DFT results

## Ca2EuSbO6 in R3
DFT (r2SCAN) results
remark: the magnetic order is undecided
magnetization M: 0.60 μB/atom